DFT results

Crystal  Symmetry  Functional  Remark  Formation energy [eV per atom]
Rb2AcYTe2S2  P2/m  PBEsol  -  -1.61
Pd8Ga  I4/mmm  optB88-vdW  doubtful: it includes the strain energy of another functional's geometry  -0.21
Rb2PdCuF6  Fm-3m  PBEsol  -  -1.96
CaTlSbBr3Cl3  P1  r²SCAN+SOC  -  -1.49
CuAlSeS  Pm  optB88-vdW  -  -0.73
Hf2TaNbC4  Cmmm  WC  doubtful: it includes the strain energy of another functional's geometry  -0.85
CdBe6S7  R3m  r²SCAN  -  -1.11
Li3BaSr2P3  R32  PBEsol  -  -0.92
BaPdCuSi  R3m  PBEsol  -  -0.50
FrLuTe2  P6_3/mmc  SCAN  -  -1.44
ZrTiSe3S3  Pm  PET-OMAD-S+D3(BJ) (machine-learned potential)  -  -1.14
PtAgCu2  P2/m  PBEsol  -  0.00